DFT results

According to N12, AlCuSTe(010) surface [Cc, no. 9] (4.0 Å film) has a VBM depth below vacuum of 5.2 eV.

According to HISS, ULi<sub>2</sub>Br<sub>6</sub>(110) surface [C2/m, no. 12] (11.3 Å film) has a VBM depth below vacuum of 8.3 eV.

According to rev-vdW-DF2, a 2D sheet of Ga<sub>4</sub>Se<sub>3</sub>S [Cm, no. 8] (2 layers) (remark: doubtful) has a VBM depth below vacuum of 5.8 eV.

According to HSE06+D3(BJ), a 2D sheet of Sc<sub>2</sub>Sb<sub>2</sub>Se<sub>3</sub>Te<sub>3</sub> [Cm, no. 8] (1 layer) (remark: doubtful) has a VBM depth below vacuum of 5.3 eV.

At the r²SCAN+D3(BJ)-ATM level, TlK<sub>2</sub>Cl<sub>3</sub>(001) surface [Immm, no. 71] (13.3 Å film) shows a VBM depth below vacuum of 5.1 eV.

According to PBEsol+D3, TlNa<sub>4</sub>I<sub>5</sub>(010) surface [Immm, no. 71] (6.6 Å film) has a VBM depth below vacuum of 5.7 eV.

According to HISS+SOC, PtCa<sub>2</sub>O<sub>4</sub>(100) surface [Pbam, no. 55] (14.3 Å film) has a VBM depth below vacuum of 5.8 eV.

At the r2SCAN level, a 2D sheet of copper aluminum ditelluride (CuAlTe<sub>2</sub>) shows a VBM depth below vacuum of 4.8 eV.